First-principles data

Calculations on BrFRb3 (#156) with r2SCAN meta-GGA yield a width of the clear window above the lowest plasmon of 5.04 eV, a width of the hyperbolic range of photon energy of 1.29 eV, a chroma C* of 44, a lightness L* of 53, a redness a* of -26 and a yellowness b* of 36.
Calculations on BiLaNb2O8 (#5) (wavelength: 1064) with crystal optics for second-harmonic generation (r2SCAN+rVV10's bands, shifted to HSE06's gap) yield a birefringence at 1064 nm of 0.216 and a shortest phase-matched harmonic of 304 nm.
With r2SCAN+rVV10, we obtain for ClCs3F4Pd (#10) a formation energy of -2.32 eV/atom.
Calculations on FOSb (#19) with r2SCAN+D4 yield a formation energy of -1.90 eV/atom.